Calculated properties

Crystal; Space group; Case; Theory; Remark; Result
gaseous In(SiMe3)Cl2; -; name: dichloro(trimethylsilyl)indium; PBE0-D3(BJ)//ωB97X-D3(BJ); not checked against measurements; "vertical IE 9.25 eV; adiabatic ionisation potential (AIP) 8.53 eV; EA_v 0.50 eV; EA_adiab 1.52 eV; vertical photodetachment energy of the anion 2.44 eV"
initially bare TiN(100), after adsorbing 16.8 Cl per nm²; -; removal of one surface atom as TiCl3(g), 0.71 nm² cell; RPBE//r2SCAN+rVV10; "not checked against measurements; a rebuilt layer, which a real surface needn't reach; an upper bound; the slab may be too thin"; lowest-energy removal cost among the sites examined, any ligands taken off the surface 0.45 eV
the gas-phase reaction In(guan)3 → In(guan)2 + guan; -; guan: N,N'-diisopropyl-2-dimethylamidoguanidinato; PBE0-D3(BJ); not checked against measurements; "bond dissociation enthalpy (BDE) at 298 K 319.4 kJ mol⁻¹; ΔrS(298 K, 1 bar) 259 J/(mol K)"
the gas-phase reaction MoCp(allyl)(CO)2 + H2 → Mo(allyl)H(CO)2 + CpH; -; -; PBE0-D3(BJ); not checked against measurements; "molar enthalpy of reaction, Δ_rH_m, at 298 K 276.5 kJ mol⁻¹; ΔrS(298 K, 1 bar) 80 J/(mol K)"
Cl-covered Pt(110) at a coverage of 4.6 Cl atoms/nm², starting from the clean surface; -; 0.87 nm² surface cell; r2SCAN+rVV10; "its electronic state is in doubt; r2SCAN+rVV10's magnetism here may be an artefact; this method missed its lab check on level shifts"; "Φ 5.83 eV; change in work function from the unmodified surface 0.49 eV"
elementary step SiClCH3* + * → CH3* + SiCl* on Si-terminated CoSi2(111); -; -; optB88-vdW//rev-vdW-DF2; the same calculation in rev-vdW-DF2 missed its lab check; Ea from the adsorbed reactant 1.41 eV
gas-phase reaction WF4 → WF3 + F; -; -; r2SCAN-D4//PBE0-D3(BJ); -; 298 K enthalpy of reaction 524.9 kJ mol⁻¹
the gas-phase dissociative ionization e⁻ + nBu → CH3CH2CH2CH⁺ (rearranged) + H + 2 e⁻; -; parent molecule: butyl radical; PBE0-D3(BJ)//ωB97X-D3(BJ); not checked against measurements; thermochemical threshold at 0 K 10.71 eV
isolated neutral Cl–Se atom pair; -; lowest-lying state found, measured from the free-atom dissociation limit; scalar-relativistic r2SCAN; not checked against measurements; "interaction energy at a separation of 1.8 Å -1.282 eV; interaction energy at a separation of 2 Å -2.724 eV"
gaseous RhCp(PF3); -; name: (cyclopentadienyl)(trifluorophosphine)rhodium; r2SCAN-D4//ωB97X-D3(BJ); a ground state's spin is unsure; singlet–triplet electronic energy gap (ET − ES) -0.07 eV
aluminum antimonide; F-43m; In-for-Al substitution, charge state q = 0; PBEsol; its small supercell probably lowers the symmetry; "d(In–Sb) for the 4 closest Sb atoms 2.79 Å; k_stretch(In–Sb) for the 4 nearest Sb atoms 5.2 eV/Å²"
beta-silicon carbide; -; Mn-for-C substitution, Q = +2 e, N_unpaired = 3, Mn shifted off the lattice site (quasi-interstitial with adjacent vacancy), free-carrier scattering omitted; HSE06 (partly with r2SCAN force constants) + T-matrix and Boltzmann transport; "the same calculation in r2SCAN missed its lab check on dopants that give free carriers; the defect's scattering is probably a little low; leaves out scattering by the defect's spin or reorientation; may not be converged in the phonon mesh; from a small supercell, whose images affect the defect strongly"; "lattice heat conductivity for 1 × 10¹⁷ defects per cubic centimetre at room temperature 537 W/mK; phonon heat conductivity for 1 × 10¹⁸ defects per cubic centimetre at room temperature 509 W/mK; lattice thermal conductivity (LTC) with 1 × 10^19 defects/cm^3 at room temperature 374 W/mK; lattice heat conductivity for 1 × 10²⁰ defects per cubic centimetre at room temperature 180 W/mK"
the aqueous cleavage of the Si-Si bond of SiH3-SiH3 (a cluster model of silicon) by OH⁻ with N(CH3)4⁺; -; 3 further explicit waters, etchant at 1 mol/L, its parts already together, associative path; ωB97M-V/C-PCM//B3LYP-D4; this method missed its lab check; "Gibbs energy change ΔG for forming the prereaction complex from the separated reactants at 25 °C 27.9 kJ mol⁻¹; free energy of the Si–O bond-forming transition state TS1 relative to the isolated reactants at 25 °C 36.5 kJ mol⁻¹; free energy of intermediate 1 (adduct) at 25 °C with respect to the separated reactants 17.9 kJ mol⁻¹; Gibbs free energy of TS2 (Si–Si bond cleavage) relative to the separated reactants at 25 °C 22.6 kJ mol⁻¹; relative free energy of the bond-cleaved second intermediate bearing a new group on its center (25 °C, sum of isolated reactants set to zero) 5.3 kJ mol⁻¹; free energy of the third activated complex (H transfer) relative to the sum of the individual reactant free energies at 25 °C 7.7 kJ mol⁻¹"
clean m-HfO2(-111); -; recoil ejection of O from the surface, O atom 0.46 Å below the topmost atom, with 3 O-Hf bonds to the surface, 10.77 eV recoil along the outward surface normal, 1.31 nm² cell, 0 K, single trajectory; r2SCAN molecular dynamics; -; "outward normal displacement of O at t = 56.74 fs 3.52 Å; outward normal displacement of O at t = 71.35 fs 4.04 Å"
m-Hf0.5Zr0.5O2 (-111) slab in vacuum (P21/c, 8 cation layers); -; alternating Hf and Zr planes, bare surfaces; one-shot HSE06 on r2SCAN+rVV10 orbitals and geometries; "not checked against measurements; the k-mesh can miss a band edge"; "ionisation energy on the higher-vacuum-level side 7.59 eV; ionization energy (IE) on the side with the lower vacuum energy 7.56 eV; χ (face with higher E_vac) 2.48 eV; E_vac − E_CBM on the side where the vacuum level is lower 2.45 eV; calculated band-gap energy (counting any surface states) 5.10 eV"
amorphous indium-zinc oxide (1:1 In:Zn); -; "In atom (neighbours O at 2.00, 2.13, 2.25 and 2.32 Å; H at 1.80 and 2.36 Å; nearest metal Zn at 2.96 Å; 1.8 Å from the defect) at an O vacancy holding two H (charge 0; as two H on metals; the missing O was bonded to 4 In; nearest metals In at 2.1 Å, In at 2.2 Å, In at 2.2 Å, In at 2.3 Å and Zn at 3.5 Å)"; r²SCAN; "such values missed their lab check, which had only other elements; a learned potential made the glass"; "C_Q(¹¹⁵In) -396 MHz; electric-field-gradient (EFG) asymmetry η 0.37"
supported Al_2 cluster on bare GaAs(110); -; putative global minimum, unreacted with the surface; HSE06+D3(BJ)//r2SCAN+rVV10; "the same calculation in r2SCAN+rVV10 missed its lab check; the flat form isn't level"; "energy gain per atom on clustering of isolated adatoms (positive if clustering is favourable) 0.31 eV; energy cost of splitting off one atom as an isolated adatom 0.63 eV; Eb/n relative to isolated gas-phase atoms (positive = bound) 2.62 eV"
gas-phase dissociative ionization e⁻ + CoCp(CO)(PH3) → CoCp(PH3)⁺ + CO + 2 e⁻; -; -; B2GP-PLYP-D3(BJ)//ωB97X-D3(BJ); "not checked against measurements; the double hybrid and the other functionals disagree"; thermochemical threshold at 0 K 9.23 eV
a-Si3N4 with 4.3 NH2/nm² and 4.3 NH/nm²; -; "bis(ethylcyclopentadienyl)ruthenium adsorbed on a full inhibitor layer of acetic acid (bound by AcOH + NH2* → C2H3O2* + NH3; 4.3 per nm²), 10 Pa gas pressure, 1.16 nm² cell"; transition-state theory on ωB97M-V//r2SCAN+rVV10; "not checked against measurements; one patch of a glass that a learned potential made; the slab has a lower form; with estimated vibrations"; log10 θeq of the intact molecule at 250 °C, neglecting reactions -5.6
amorphous Ga-Zn oxide (Ga:Zn = 1:5); -; "Zn atom (bonded to 4 O; 2.78 Å from the defect) at interstitial H (charge +1; as a hydroxyl; nearest metals Zn at 2.6 Å, Zn at 2.7 Å, Zn at 2.8 Å, Zn at 3.0 Å and Zn at 3.0 Å)"; HSE06 on r2SCAN geometries; "such values missed their lab check; a learned potential made the glass; includes a lasting rearrangement of the glass; the sign means little, as η is near 1"; ⁶⁷Zn NQCC (C_Q) -23.7 MHz
gaseous SnH2(OMe2); -; name: (dimethyl ether)dihydridotin; ωB97X-D3(BJ); -; "Sn partial atomic charge (Hirshfeld) 0.11 e; Hirshfeld charge per terminal H on the central Sn atom -0.15 e; Hirshfeld charge on the dimethyl ether ligand 0.19 e"
methylated a-SiO2 slab modeling SiOCH, bearing 2.8 Si-CH3 groups and 1.4 OH groups per nm²; -; reaction O-H* + Si2H6 → O-SiH2(SiH3)* + H2, 10 Pa gas pressure, 1.45 nm² cell; transition-state theory on rev-vdW-DF2//r2SCAN+rVV10; "this method missed its lab check on sticking probabilities; one patch of a glass that a learned potential made; the slab may have a lower form"; "log10(r_net / s⁻¹) per site at 150 °C, competing reactions neglected -13.3; log10(r_net / s⁻¹) per site at 250 °C, competing reactions neglected -10.7; log10(r_net / s⁻¹) per site at 350 °C, competing reactions neglected -8.9; log10(r_net / s⁻¹) per site at 450 °C, competing reactions neglected -7.6"
the reaction Ir(CH2CHCHCH2)* → Ir* + CH2CHCHCH2* on Ir(211); -; -; rev-vdW-DF2; this method puts whole depositions too far uphill; ΔEr (each adsorbed species calculated separately) -0.05 eV
amorphous InGaZnO4 of low density (5.53 g/cm³); -; "In atom (neighbours O at 2.05, 2.09, 2.10, 2.16 and 2.20 Å; nearest metal Ga at 3.00 Å; 4.78 Å from the defect) at an O vacancy holding one H (charge 0; as H on metal; the missing O was bonded to 3 In and 1 Zn; nearest metals In at 1.8 Å, Zn at 2.2 Å, In at 2.5 Å, In at 2.7 Å and In at 2.8 Å)"; HSE06 on r2SCAN geometries; "not checked against measurements; a learned potential made the glass; it may ionize in a larger cell; this method's Ga and In couplings were 30 to 70% too small in two measured radicals; the isotropic part lacks core polarization; this form is never the stable one in HSE06"; "¹¹⁵In Fermi contact hyperfine coupling 45.1 MHz; principal hyperfine parameter Aii of ¹¹⁵In (smallest in magnitude) 44.5 MHz; ¹¹⁵In A-tensor principal value (middle by absolute value) 44.7 MHz; largest-magnitude principal value of the ¹¹⁵In hyperfine tensor 46.1 MHz"